Simulation summary

ordered TiGe<sub>0.5</sub>Si<sub>1.5</sub> in C222<sub>1</sub> was studied in r²SCAN, where its ⟨V<sub>Bader</sub>⟩(Ti) equals 9.9 Å³, its ⟨V<sub>Bader</sub>⟩(Ge) equals 17.0 Å³ and its ⟨V<sub>Bader</sub>⟩(Si) equals 16.6 Å³.
Within r²SCAN, BaLaPt<sub>4</sub>Ge<sub>4</sub> in Pm is found to have a ⟨V<sub>Bader</sub>⟩(Ba) of 23.4 Å³, a ⟨V<sub>Bader</sub>⟩(La) of 21.0 Å³, a ⟨V<sub>Bader</sub>⟩(Pt) of 23.3 Å³ and a ⟨V<sub>Bader</sub>⟩(Ge) of 16.2 Å³.
Within r²SCAN, Rb<sub>7</sub>RhO<sub>6</sub> in Ibam is found to have a ⟨V<sub>Bader</sub>⟩(Rb) of 27.3 Å³, a ⟨V<sub>Bader</sub>⟩(Rh) of 18.3 Å³ and a ⟨V<sub>Bader</sub>⟩(O) of 18.8 Å³.
Within r2SCAN+rVV10, C<sub>4</sub>H<sub>7</sub>NO<sub>5</sub> in P2<sub>1</sub>2<sub>1</sub>2<sub>1</sub> is found to have a ⟨V<sub>Bader</sub>⟩(C) of 5.4 Å³, a ⟨V<sub>Bader</sub>⟩(H) of 3.0 Å³, a ⟨V<sub>Bader</sub>⟩(O) of 15.5 Å³ and a ⟨V<sub>Bader</sub>⟩(N) of 15.4 Å³.
P<sub>4</sub>N<sub>3</sub>Cl<sub>11</sub> in R3 was studied in r2SCAN+rVV10, where its ⟨V<sub>Bader</sub>⟩(P) equals 5.1 Å³, its ⟨V<sub>Bader</sub>⟩(N) equals 18.5 Å³ and its ⟨V<sub>Bader</sub>⟩(Cl) equals 31.5 Å³.
Sc<sub>3</sub>HfZn<sub>8</sub> in P3m1 was studied in r²SCAN, where its ⟨V<sub>Bader</sub>⟩(Sc) equals 12.3 Å³, its ⟨V<sub>Bader</sub>⟩(Hf) equals 18.1 Å³ and its ⟨V<sub>Bader</sub>⟩(Zn) equals 17.7 Å³.
Within r²SCAN, Zr<sub>3</sub>PdCu<sub>2</sub> in P4/mmm is found to have a ⟨V<sub>Bader</sub>⟩(Zr) of 15.4 Å³, a ⟨V<sub>Bader</sub>⟩(Pd) of 22.6 Å³ and a ⟨V<sub>Bader</sub>⟩(Cu) of 18.8 Å³.
Within r2SCAN+rVV10, C<sub>28</sub>H<sub>34</sub> in P-1 is found to have a ⟨V<sub>Bader</sub>⟩(C) of 10.0 Å³ and a ⟨V<sub>Bader</sub>⟩(H) of 6.9 Å³.
Within r²SCAN, V<sub>2</sub>Se<sub>3</sub> in P-1 is found to have a ⟨V<sub>Bader</sub>⟩(V) of 10.6 Å³ and a ⟨V<sub>Bader</sub>⟩(Se) of 26.7 Å³.
Y6Rh2AsTe3 in C2/m was studied in r2SCAN+rVV10, where its ⟨V<sub>Bader</sub>⟩(Y) equals 16.2 Å³, its ⟨V<sub>Bader</sub>⟩(Rh) equals 33.5 Å³, its ⟨V<sub>Bader</sub>⟩(As) equals 33.4 Å³ and its ⟨V<sub>Bader</sub>⟩(Te) equals 40.0 Å³.
CsKRe<sub>2</sub>O<sub>8</sub> in R-3m was studied in r²SCAN, where its ⟨V<sub>Bader</sub>⟩(Cs) equals 36.0 Å³, its ⟨V<sub>Bader</sub>⟩(K) equals 19.4 Å³, its ⟨V<sub>Bader</sub>⟩(Re) equals 11.9 Å³ and its ⟨V<sub>Bader</sub>⟩(O) equals 18.9 Å³.
HfRh5Ge in P4/mmm was studied in r²SCAN, where its ⟨V<sub>Bader</sub>⟩(Hf) equals 11.8 Å³, its ⟨V<sub>Bader</sub>⟩(Rh) equals 16.6 Å³ and its ⟨V<sub>Bader</sub>⟩(Ge) equals 12.0 Å³.
Zr<sub>2</sub>TiNiIr<sub>2</sub>Al<sub>3</sub> in Amm2 was studied in r²SCAN, where its ⟨V<sub>Bader</sub>⟩(Zr) equals 13.3 Å³, its ⟨V<sub>Bader</sub>⟩(Ti) equals 10.1 Å³, its ⟨V<sub>Bader</sub>⟩(Ni) equals 24.6 Å³, its ⟨V<sub>Bader</sub>⟩(Ir) equals 28.1 Å³ and its ⟨V<sub>Bader</sub>⟩(Al) equals 9.2 Å³.
Within r²SCAN, Y<sub>6</sub>SbO<sub>12</sub> in R-3 is found to have a ⟨V<sub>Bader</sub>⟩(Y) of 12.4 Å³, a ⟨V<sub>Bader</sub>⟩(Sb) of 9.2 Å³ and a ⟨V<sub>Bader</sub>⟩(O) of 14.5 Å³.
Pd<sub>4</sub>Ga<sub>3</sub> in R-3 was studied in r²SCAN, where its ⟨V<sub>Bader</sub>⟩(Pd) equals 16.7 Å³ and its ⟨V<sub>Bader</sub>⟩(Ga) equals 12.5 Å³.
Within r2SCAN+rVV10, C16H18RuS2 in P-1 is found to have a ⟨V<sub>Bader</sub>⟩(Ru) of 14.6 Å³, a ⟨V<sub>Bader</sub>⟩(C) of 9.9 Å³, a ⟨V<sub>Bader</sub>⟩(H) of 6.6 Å³ and a ⟨V<sub>Bader</sub>⟩(S) of 25.0 Å³.
Within r²SCAN, TlHP<sub>2</sub>O<sub>6</sub> in P-1 is found to have a ⟨V<sub>Bader</sub>⟩(Tl) of 33.1 Å³, a ⟨V<sub>Bader</sub>⟩(H) of 1.2 Å³, a ⟨V<sub>Bader</sub>⟩(P) of 2.9 Å³ and a ⟨V<sub>Bader</sub>⟩(O) of 17.3 Å³.
FeTa<sub>2</sub>S<sub>6</sub> in C2/m was studied in r2SCAN+rVV10, where its ⟨V<sub>Bader</sub>⟩(Fe) equals 12.1 Å³, its ⟨V<sub>Bader</sub>⟩(Ta) equals 11.8 Å³ and its ⟨V<sub>Bader</sub>⟩(S) equals 22.9 Å³.
Within r²SCAN, Mg<sub>3</sub>Ag<sub>2</sub>Ga<sub>4</sub>Al<sub>2</sub> in P-3m1 is found to have a ⟨V<sub>Bader</sub>⟩(Mg) of 6.6 Å³, a ⟨V<sub>Bader</sub>⟩(Ag) of 24.9 Å³, a ⟨V<sub>Bader</sub>⟩(Ga) of 26.8 Å³ and a ⟨V<sub>Bader</sub>⟩(Al) of 14.7 Å³.
Within r2SCAN+rVV10, Bi2Sb2Te3Se3 in R3m is found to have a ⟨V<sub>Bader</sub>⟩(Bi) of 25.1 Å³, a ⟨V<sub>Bader</sub>⟩(Sb) of 24.6 Å³, a ⟨V<sub>Bader</sub>⟩(Te) of 39.4 Å³ and a ⟨V<sub>Bader</sub>⟩(Se) of 30.8 Å³.
V5Ru2 in C2/m was studied in r²SCAN, where its ⟨V<sub>Bader</sub>⟩(V) equals 11.0 Å³ and its ⟨V<sub>Bader</sub>⟩(Ru) equals 18.5 Å³.
Rb<sub>4</sub>CaU<sub>3</sub>O<sub>12</sub> in Im-3m was studied in r²SCAN, where its ⟨V<sub>Bader</sub>⟩(Rb) equals 22.7 Å³, its ⟨V<sub>Bader</sub>⟩(Ca) equals 12.3 Å³, its ⟨V<sub>Bader</sub>⟩(U) equals 14.2 Å³ and its ⟨V<sub>Bader</sub>⟩(O) equals 15.1 Å³.
Ti4MnIr3 in I4/mmm was studied in r²SCAN, where its ⟨V<sub>Bader</sub>⟩(Ti) equals 9.0 Å³, its ⟨V<sub>Bader</sub>⟩(Mn) equals 14.0 Å³ and its ⟨V<sub>Bader</sub>⟩(Ir) equals 21.8 Å³.
Ba<sub>8</sub>RhAg<sub>2</sub>Au in P2/m was studied in r²SCAN, where its ⟨V<sub>Bader</sub>⟩(Ba) equals 45.3 Å³, its ⟨V<sub>Bader</sub>⟩(Rh) equals 48.4 Å³, its ⟨V<sub>Bader</sub>⟩(Ag) equals 56.4 Å³ and its ⟨V<sub>Bader</sub>⟩(Au) equals 55.6 Å³.